O vacancy near the interface of SiO2 on Si3N4 (model 2), layer: amorphous SiO2, distance from interface 1: 5.4 Å, bonded atoms: 2 Si / r²SCAN (remark: one site in one model; one charge is only metastable; its rebonding leaves an atom further out short of a bond; the same calculation in HSE06 missed its lab check) / E(+2/0) − EV, with EV of amorphous Si3N4: -0.33 eV